{"formula": "Co-Pd-Ni compound Co2PdNi9", "sg": "P4/mmm", "xc": "DFT-PBEsol", "DOS within ~0.4 eV of EF [states/eV per atom]": 1.320, "spin polarization near the Fermi level [%]": -71.46, "largest local magnetic moment (spin contribution) [μB]": 1.847}
{"formula": "V-Pt-Au-Ni compound V2PtAuNi8", "sg": "P-4m2", "xc": "WC", "DOS within ~0.4 eV of EF [states/eV per atom]": 1.042}
{"formula": "Nb2IrAl3", "sg": "P63/mmc", "xc": "r2SCAN-L", "DOS within ~0.4 eV of EF [states/eV per atom]": 0.550}
{"formula": "Fe-Co-Ni compound Fe3Co2Ni7", "sg": "C2", "xc": "hybrid DFT (HSE06)", "DOS within ~0.4 eV of EF [states/eV per atom]": 0.199, "spin polarization near the Fermi level [%]": 8.99, "largest local magnetic moment (spin contribution) [μB]": 3.372}
{"formula": "Cu-Al compound Cu2Al9", "sg": "P2_1/c", "case": "[010]–[100] shear strain: +6.75%", "xc": "AM05", "DOS within ~0.4 eV of EF [states/eV per atom]": 0.345}
{"formula": "TiTa2VS8", "sg": "P2/m", "xc": "BEEF-vdW", "DOS within ~0.4 eV of EF [states/eV per atom]": 0.504, "spin polarization near the Fermi level [%]": 28.65, "largest local magnetic moment (spin contribution) [μB]": 1.446}
{"formula": "Co4RhNiAl6", "sg": "Imm2", "case": "-1% uniaxial strain along [001]", "xc": "HSE12s", "DOS within ~0.4 eV of EF [states/eV per atom]": 0.291, "spin polarization near the Fermi level [%]": -22.05, "largest local magnetic moment (spin contribution) [μB]": 1.624}
{"formula": "InAs4Al2N7", "sg": "R3m", "case": "in the InGa4Al2N7 lattice", "xc": "DFT (LDA)", "DOS within ~0.4 eV of EF [states/eV per atom]": 0.278}
{"formula": "TiSn3TeS7", "sg": "Pm", "case": "in the ZrSn3TeS7 lattice", "xc": "r2SCAN+D3(BJ)", "DOS within ~0.4 eV of EF [states/eV per atom]": 0.149}
{"formula": "Mn-Co-Al-Ga compound MnCo2Al2Ga2", "sg": "F222", "xc": "TASK", "DOS within ~0.4 eV of EF [states/eV per atom]": 0.476, "spin polarization near the Fermi level [%]": 9.07, "largest local magnetic moment (spin contribution) [μB]": 3.372}
{"formula": "SnPt4Te10", "sg": "C2/m", "case": "at 3 GPa", "xc": "v2-sregTM", "DOS within ~0.4 eV of EF [states/eV per atom]": 0.369}
{"formula": "Sc3Ti3P2As3Sb", "sg": "Cm", "xc": "hybrid DFT (HSE06)", "DOS within ~0.4 eV of EF [states/eV per atom]": 0.333}
{"formula": "Al6PSb5", "sg": "Pmmm", "case": "at 4.5 GPa", "xc": "DFT (r2SCAN)", "DOS within ~0.4 eV of EF [states/eV per atom]": 0.428}
{"formula": "ZrTi6C2N5", "sg": "Cm", "case": "-1% uniaxial strain along [010]", "xc": "DFT (LDA)", "DOS within ~0.4 eV of EF [states/eV per atom]": 0.341}
{"formula": "Au9In3Bi2Sb", "sg": "R3", "case": "at 4 GPa", "xc": "DFT (LDA)", "DOS within ~0.4 eV of EF [states/eV per atom]": 0.331}
{"formula": "CrAsSiO", "sg": "Pmmn", "case": "spins up-down-up-down", "xc": "PBEsol+SOC", "remark": "doubtful", "DOS within ~0.4 eV of EF [states/eV per atom]": 0.302}
{"formula": "Ge2Si9C5", "sg": "R3m", "xc": "DFT (r2SCAN)", "DOS within ~0.4 eV of EF [states/eV per atom]": 0.161}
{"formula": "Ta3ReS6Se2", "sg": "Imm2", "case": "+3% biaxial strain in (010), no Poisson relaxation", "xc": "HISS", "DOS within ~0.4 eV of EF [states/eV per atom]": 0.291}
{"formula": "Si8Ge3C3Sn2", "sg": "Pm", "case": "at 4.5 GPa", "xc": "hybrid DFT (HSE06)", "DOS within ~0.4 eV of EF [states/eV per atom]": 0.064}
{"formula": "Ba3MnSb2O6", "sg": "P-3m1", "xc": "r2SCAN+rVV10", "DOS within ~0.4 eV of EF [states/eV per atom]": 0.186, "spin polarization near the Fermi level [%]": 22.14, "largest local magnetic moment (spin contribution) [μB]": 4.379}
{"formula": "HfNb6C2N5", "sg": "Imm2", "xc": "DFT-PBEsol", "DOS within ~0.4 eV of EF [states/eV per atom]": 0.415}
{"formula": "hafnium iron boride HfFe2B2", "sg": "I4/mmm", "case": "biaxially strained by +1.5% in the (001) plane", "xc": "PBEsol+SOC", "DOS within ~0.4 eV of EF [states/eV per atom]": 0.652, "largest local magnetic moment (spin contribution) [μB]": 1.315, "largest orbital moment magnitude on any atom [μB]": 0.033}
{"formula": "Rh-Pt-In-Sn compound Rh2Pt4In7Sn", "sg": "Pm", "case": "+1.6% strain applied along the [100] axis", "xc": "DFT-PBEsol", "DOS within ~0.4 eV of EF [states/eV per atom]": 0.505, "elastic strain energy [meV/atom]": 0.354, "tension-positive uniaxial stress [GPa]": 0.401}
{"formula": "vanadium tungsten aluminum carbide VW2AlC2", "sg": "P6_3/mmc", "xc": "DFT-PBEsol", "DOS within ~0.4 eV of EF [states/eV per atom]": 0.677}
{"formula": "Zn4N2Se", "sg": "Cmcm", "xc": "DFT (r2SCAN)", "DOS within ~0.4 eV of EF [states/eV per atom]": 0.045}
{"formula": "Mg-Gd-Pt compound Mg2GdPt9", "sg": "R-3m", "case": "in the Mg2GdNi9 lattice", "xc": "hybrid DFT (HSE06)", "DOS within ~0.4 eV of EF [states/eV per atom]": 0.364, "spin polarization near the Fermi level [%]": 1.04, "largest local magnetic moment (spin contribution) [μB]": 6.875}
{"formula": "MoWCoNi2Si4", "sg": "C2", "case": "C2 atomic arrangement with 0% mixed pairs", "xc": "DFT (r2SCAN)", "DOS within ~0.4 eV of EF [states/eV per atom]": 0.463, "energy per atom referenced to the Cm atomic arrangement [meV/atom]": -0.732}
{"formula": "ordered Zr0.5Ti0.5N", "sg": "C2", "case": "biaxially strained by -4.5% in the (010) plane", "xc": "DFT-PBEsol", "DOS within ~0.4 eV of EF [states/eV per atom]": 0.357, "elastic strain energy [meV/atom]": 81.56, "⟨σ∥⟩ (tension positive) [GPa]": -29.42}
{"formula": "rubidium iron iodide RbFeI3", "sg": "P6_3/mmc", "case": "+−+− spin arrangement", "xc": "LDA (VWN)", "DOS within ~0.4 eV of EF [states/eV per atom]": 0.830, "largest local magnetic moment (spin contribution) [μB]": 3.230, "energy referenced to the calculation started from parallel spins [meV per Fe atom]": 59.30}
{"formula": "La3InN2", "sg": "P63/mmc", "xc": "DFT (r2SCAN)", "DOS within ~0.4 eV of EF [states/eV per atom]": 0.628}
{"formula": "U-Rh-Tl compound U2RhTl8", "sg": "P4/mmm", "xc": "DFT-PBEsol", "DOS within ~0.4 eV of EF [states/eV per atom]": 1.268, "spin polarization near the Fermi level [%]": 51.66, "largest local magnetic moment (spin contribution) [μB]": 1.829}
{"formula": "Ba3Mn2O3S4", "sg": "P6_3", "case": "in the Ba3V2O3S4 lattice", "xc": "DFT (r2SCAN)", "DOS within ~0.4 eV of EF [states/eV per atom]": 0.185, "spin polarization near the Fermi level [%]": 99.45, "largest local magnetic moment (spin contribution) [μB]": 3.840}